amorphous Ga2O3, O atom (bonded to 3 Ga; 2.78 Å from the defect) at an O vacancy holding two H (charge 0; as two H on metals; the missing O was bonded to 3 Ga; nearest metals Ga at 1.8 Å, Ga at 1.9 Å, Ga at 2.0 Å, Ga at 2.8 Å and Ga at 3.2 Å) by DFT (r2SCAN) (remark: such values missed their lab check; a learned potential made the glass) → ¹⁷O NMR quadrupolar coupling parameter C_Q 5.36 MHz, electric field gradient asymmetry parameter 0.41
wurtzite Al0.67Sc0.33N(0001) thin-film capacitor with its top and bottom Mo(110) electrodes shorted together, 8 cation planes thick, ordered alloy with zigzag chains of the rarer cation, bcc Mo strained to fit the film, abrupt single-domain model, polarized from bottom to top, with one N vacancy in the layer of cation plane 5 from the bottom, one per 83 Å², neutral cell by PBEsol on r²SCAN+rVV10 geometries (remark: not checked against measurements) → energy of vacancy formation (uncorrected, N2 reservoir at 0 K) 4.29 eV
bare C54-TiSi2(001), O atom (bonded to C, and to Ti of the surface) of intact adsorbed Mo(CO)6, coverage 0.64 per nm² by PBEsol ΔSCF on r²SCAN+rVV10 geometries (remark: not checked against measurements; the thin slab distorts; the surface is metastable, as it has a lower form; at best metastable, as a reacted form is lower) → core-level shift (CLS) of O 1s, after addition of the surface's pre-adsorption work function, with respect to O bound to C in the free hexacarbonylmolybdenum(0) molecule -3.53 eV
reaction Rh(C2H4)2(acac)* → Rh(C2H4)2* + acac* on Rh(111) precovered with 23.5 B per nm², 1.57 nm² cell, acac: acetylacetonate by rev-vdW-DF2 (remark: the layer has a lower arrangement that the search missed; the surface itself rearranges; the search may have missed a lower arrangement of the layer; DFT didn't follow the whole path) → d_TS(Rh-O), breaking bond 2.46 Å, imaginary frequency of the transition state (magnitude, rigid slab) 54 cm^-1, Q_ads^TS (Bader, net) -0.28 e
amorphous InZnO_x (In/Zn = 1/3), O atom (bonded to 1 In and 3 Zn; 3.37 Å from the defect) at an O vacancy (charge +2; the missing O was bonded to 1 In and 2 Zn; nearest metals Zn at 2.2 Å, In at 2.2 Å, Zn at 2.2 Å, Zn at 2.5 Å and Zn at 2.8 Å) by LAK on r²SCAN geometries (remark: such values missed their lab check; a learned potential made the glass) → ¹⁷O NMR quadrupolar coupling parameter C_Q -1.60 MHz
gas-phase proton-transfer reaction NbCl4I + HI → NbCl3I2 + HCl by ωB97X-D3(BJ) → r(Nb–Cl) of the reacting bond in the first reactant 2.30 Å, Mayer bond order in reactant 1 of the Nb–Cl bond involved in the reaction 1.15, Hirshfeld atomic charge on niobium in reactant 1 0.68 e, length of the reacting H–I bond in the second reactant 1.61 Å, Mayer bond order (MBO) of the reactive H–I bond in the second reactant 0.99
TaN (space group P-6m2), Li migration by the vacancy mechanism, on Ta's site, paired with a vacancy of Ta, rich limits set by the pure elements or spontaneous vacancies, ignoring other compounds by PBEsol on r²SCAN geometries (remark: the same calculation in r2SCAN missed its lab check; a structure wasn't relaxed in its final electronic state; diffusion in real samples may be far faster) → Q with thermal equilibrium vacancies (Ta-rich limit) 5.90 eV, Q with thermal equilibrium vacancies (N-rich limit) 3.23 eV
non-crystalline In–Ga–Zn oxide with [In]:[Ga]:[Zn] = 2:3:1, O atom (bonded to 4 Ga; 2.27 Å from the defect) at an O vacancy (charge +2; the missing O was bonded to 1 In and 2 Ga; nearest metals Ga at 2.3 Å, Ga at 2.4 Å, In at 2.6 Å, Zn at 2.8 Å and Ga at 3.1 Å) by LAK on r²SCAN geometries (remark: such values missed their lab check; a learned potential made the glass; includes a lasting rearrangement of the glass) → ¹⁷O NMR quadrupolar coupling parameter C_Q 3.79 MHz
rearranged form of bare monoclinic ZrO2(001), after replacing 11.2 O per nm² by S, 1.07 nm² surface cell by r²SCAN+rVV10 (remark: a rebuilt layer, which a real surface needn't reach) → surface-modification-induced change in vacuum level relative to the electrostatic potential at the slab center 0.49 eV
amorphous GaZnO_x (Ga/Zn = 1/1), Ga atom (bonded to 4 O; 3.00 Å from the defect) at an O vacancy (charge +2; the missing O was bonded to 2 Ga and 1 Zn; nearest metals Ga at 3.0 Å, Zn at 3.0 Å, Ga at 3.0 Å, Ga at 3.0 Å and Ga at 3.7 Å) by DFT (r2SCAN) (remark: not checked against measurements; a learned potential made the glass; includes a lasting rearrangement of the glass; without the cell's charged background, about 0.2 eV higher per unit of positive charge; with the core hole its sign may differ) → initial-state chemical shift of the Ga 1s binding energy from its mean in the defect-free film 0.23 eV, Ga 1s BE shift (initial state only, same atom, defective minus pristine) 0.11 eV
AuAl2 (space group Fm-3m), dissolved Ti, rich limits set by the pure elements or spontaneous vacancies, ignoring other compounds by PBEsol on r²SCAN geometries (remark: the same calculation in r2SCAN missed its lab check) → activation energy for Al-vacancy-mediated diffusion at equilibrium under Au-rich conditions, referenced to the most stable site 2.25 eV, equilibrium activation energy Q for diffusion via Al vacancies in the Al-rich limit, measured from its lowest-energy site 2.93 eV
Al-doped wurtzite CdS (P6₃mc) with 6.25% of the Cd sites replaced by Al (1.2×10²¹ cm⁻³), periodically repeated neutral dopants, r2SCAN+rVV10 lattice constants of the pristine host, site symmetry 3m by DFT (r2SCAN) (remark: not checked against measurements) → mean NN distance d_NN of Al 2.301 Å, smallest first-neighbour distance around aluminum 2.290 Å, length of the longest bond between aluminum and its nearest neighbours 2.305 Å, Al displacement from the substitutional site 0.01 Å, average nearest-neighbor distance of the replaced atom in the undoped crystal 2.534 Å
c-BN, Ca_B by hybrid DFT (HSE06) (remark: not converged with the cell's size; not checked against measurements) → zero-phonon line for electron capture in charge state 0 4.36 eV, Franck–Condon shift for electron capture at charge 0 0.66 eV, average phonon energy ⟨ħω⟩ for electron trapping at a defect of charge 0 102 meV, lower limit on the Huang–Rhys factor for electron capture by a center of charge 0 6.5, classical barrier height E_b for radiationless electron capture at defect charge 0 5.16 eV, peak photon energy emitted if electron capture by the 0 charge state is radiative 3.70 eV
4H-SiC(0001) slab whose top Si atoms each carry one OH, ordered monolayer of the silanetriol C6H7F9O3Si (O-H* + R-Si(OH)3 → O-Si(OH)2R* + H2O, R = 1H,1H,2H,2H-perfluorohexyl), areal density 2.44 nm⁻², 1-molecule supercell by rev-vdW-DF2 (remark: this kind of calculation missed its lab check; on the hexagonally stacked one of this polytype's two terraces; such changes were mostly too negative; the silanes aren't cross-linked; the uncoated slab has two close forms, which differ in work function) → coating-induced work function change Δφ from the vacuum level shift under flat-band conditions 1.66 eV
Sc at the fcc Cu Σ17(410)[001] symmetric tilt grain boundary, solute swapped for a Cu atom 2.2 Å from the plane of the boundary, one per 0.79 nm² of boundary area by DFT (r2SCAN) (remark: this method missed its lab check) → dopant or impurity segregation energy, bulk Cu substitutional site as zero (negative if trapped) -0.21 eV
Ru substituting for Ni at the coincidence interface of NiAl(110) with two sheets of graphene, substituting on the most compressed Ni site, one solute atom per 1.04 nm², matched at 9:20 surface cells, rotated by 30°, graphene strained by 0.8% and -1.2% by r²SCAN+rVV10 (remark: not checked against measurements; an idealized interface, with no sites tried inside the graphene) → E_seg vs. substitutional solute in bulk NiAl (E_seg < 0: segregation favored) 0.10 eV
GaF3(01-12) + 1 GaF3 unit, reaction GaBr2* + F* + SiBr4(g) → GaBr3* + SiFBr3(g) at the added Ga atom (originally bonded to 6 F), 2.01 nm² surface cell by HSE06-D3(BJ)//r²SCAN+rVV10 (remark: not checked against measurements; a state may be metastable) → reaction energy of ligand uptake -0.74 eV
HfSe2 (space group P-3m1, no. 164), (0001)-oriented surface, 1T, 18.6 Å slab relaxed in the 1×1 in-plane cell, split between atomic planes 3.10 Å apart, Se on both outer faces by r²SCAN+rVV10 (remark: may be a surface state) → binding energy of the highest occupied state relative to the vacuum level 5.88 eV
(10-10) surface of AlN with one OH group bonded to each outermost aluminum and one hydrogen atom to each outermost nitrogen, band of the Al-O stretch of OH bonded to Al (mixed with the bend of OH bonded to Al; 3 modes per cell) at the reacting site before the step O-H* + SiMe3(NMe2) → O-SiMe3* + HNMe2, cell area 0.9 nm² by rev-vdW-DF2 → average interatomic distance in the bonds that stretch 1.752 Å
a-In2O3, O atom (bonded to 3 In; to 4 In without the defect; 3.40 Å from the defect) at an O vacancy (charge 0; the missing O was bonded to 3 In; nearest metals In at 1.8 Å, In at 2.0 Å, In at 2.6 Å, In at 3.5 Å and In at 3.8 Å) by DFT (r2SCAN) (remark: not checked against measurements; a learned potential made the glass; the structure isn't a minimum in HSE06; with the core hole its sign may differ) → initial-state chemical shift of the O 1s binding energy from its mean in the defect-free film -0.78 eV, O 1s BE shift (initial state only, same atom, defective minus pristine) -0.15 eV
interstitial O near the a-HfO2/a-Al2O3 interface, 0.9 Å into the amorphous HfO2 from interface 1, bonded to 1 Hf + 1 O at charge +2, bonded to 2 Al + 1 Hf at charge -2 by hybrid DFT (HSE06) (remark: one site in one model; includes a wider rearrangement of the stack; not converged with the cell's size; its depth differs with its charge; this method missed its lab check; includes rebonding) → configuration-coordinate difference ΔQ between the 0 and -2 charge states 31.3 amu^½ Å
zero-bias junction of w-AlN(0001) with Ti-terminated TiN(111) on both sides, 8 cation planes thick, rock-salt TiN strained to fit the film, abrupt single-domain model, with 1/3 N added for each outermost cation at its top interface, polarized away from the top interface by RPBE on r²SCAN+rVV10 geometries (remark: the same calculation in HSE06 missed its lab check) → Φ_n (P pointing away from the interface) 2.60 eV, electron Schottky barrier height with polarization pointing toward the interface 2.18 eV, p-type SBH (polarization away from the interface) 1.73 eV, hole injection barrier at the electrode to which the polarization points 2.15 eV
amorphous GaZnO_x (Ga/Zn = 1/2), 16 O atoms (those within 4 Å of the defect) at an O vacancy holding one H (charge -1; as H on metal; the missing O was bonded to 4 Zn; nearest metals Zn at 1.8 Å, Zn at 1.8 Å, Zn at 2.0 Å, Zn at 2.2 Å and Ga at 3.1 Å) by DFT (r2SCAN) (remark: not checked against measurements; a learned potential made the glass; it may ionize in a larger cell; metals trap two of the electrons, and in HSE06 such forms are almost never as stable as charge +1; without the cell's charged background, about 0.2 eV higher per unit of positive charge) → mean O 1s binding energy shift in the initial-state approximation, relative to the same atoms without the defect -0.14 eV
theta-Al2O3 (space group C2/m, no. 12), Mg_Al, at the Al site with 6 O neighbors (average distance 1.93 Å), spin moment 2 μB in the +1 charge state and 1 μB in the 0 charge state by DD-r²SCAN (remark: such values missed their lab check) → photon energy of vertical emission on electron capture at charge +1, if radiative 5.64 eV, E_opt (vertical), hole photoionization to the valence band from charge +1 3.02 eV
non-crystalline In–Ga–Zn oxide with [In]:[Ga]:[Zn] = 5:1:3, Zn atom (bonded to 4 O; 3.49 Å from the defect) at an O vacancy with one H 2.5 Å away (charge -1; as H on metal; the missing O was bonded to 2 In, 1 Ga and 1 Zn; the metals nearest to the vacant site are In at 1.8 Å, In at 1.9 Å, In at 2.7 Å, In at 3.3 Å and Ga at 3.6 Å) by HSE06 on r²SCAN geometries (remark: such values missed their lab check; a learned potential made the glass; it may ionize in a larger cell; metals trap two of the electrons, and in HSE06 such forms are almost never as stable as charge +1) → ⁶⁷Zn quadrupolar coupling constant C_Q 16.4 MHz
IrSi (space group Pnma, no. 62), Rh diffusing by the vacancy mechanism, Ir-substitutional, in a pair with V_Ir, axes chosen so that c > a > b by optB86b-vdW on r²SCAN geometries (remark: not checked against measurements; an upper bound; activation energies built on it missed their lab check) → migration energy along [010] 2.65 eV, upper limit on the migration energy for diffusion in all three dimensions 2.75 eV, E_saddle,max (solute hops) − E_min (solute–vacancy pair) 2.37 eV
InGaZnO4 (amorphous, surface OH: 6.9 nm⁻²), band of the antisymmetric Zn-O stretch of O bonded to Hf and two Zn (one mode per cell) at the reacting site after the step O-H* + O-HfCl3* → (O)2HfCl2* + HCl (earlier: HfCl4 binds at O-H and loses Cl as HCl), cell area 1.2 nm² by DFT (PBEsol) (remark: not checked against measurements; one small patch, and a learned potential made the glass; the product may have lower forms; less sure, as it couples to atoms that were held) → infrared band strength per cell for out-of-plane polarisation 0.5 km/mol
wurtzite ZnO (space group P63mc), P on O's site, charge -1, C3v symmetry, atom: the defect's P, with 4 Zn as neighbours by RPBE at r²SCAN's lattice → ω_E (stiffest axis, all other atoms clamped) 377 cm^-1
the gas-phase dissociative ionization e⁻ + Mg(NEt2)(OH) → Mg(OH) + NEt2⁺ (rearranged) + 2 e⁻ by CCSD(T)//ωB97X-D3(BJ) (remark: not checked against measurements) → thermodynamic threshold (T = 0 K) 8.21 eV
diamond-cubic Ge, V_Ge–N_Ge center, at the measured lattice, charge -2, spin 1/2, about Cs symmetry, nucleus: Ge with 4 Ge at 2.46 to 2.50 Å, 4.44 Å from the atom with the most spin, mean of 2 alike by DD-PBE0 on HSE06 geometries (remark: probably depends on the cell's size; sensitive to the k-mesh; the isotropic part lacks core polarization) → isotropic ⁷³Ge hyperfine constant -6.87 MHz, b(⁷³Ge) (hyperfine tensor with A∥ = a + 2b) -0.90 MHz
a C dangling bond (backed by three C, a C on a Si site of the top layer) near the interface of SiO2 on the polar faces of 4H-SiC (model 4), 0.9 Å into the 4H-SiC from interface 1, the Si face, (0001), of 4H-SiC against SiO2, total charge 0, reaction: C-Cl + H2O → C-OH + HCl by DFT (r2SCAN) (remark: one path at one site in one model; an end point may not be fully relaxed; the path dips below its start; not checked against measurements) → E_IS − [E(neutral passivated site) + E(H2O, gas)] 0.37 eV
amorphous InZnO_x (In/Zn = 1/1), O atom (bonded to 4 In; 3.83 Å from the defect) at an O vacancy holding one H (charge +1; as H on metal; the missing O was bonded to 2 In and 2 Zn; nearest metals Zn at 1.9 Å, In at 2.1 Å, In at 2.2 Å, Zn at 2.3 Å and Zn at 3.0 Å) by HSE06 on r²SCAN geometries (remark: such values missed their lab check; a learned potential made the glass) → ¹⁷O NMR quadrupolar coupling parameter C_Q 2.14 MHz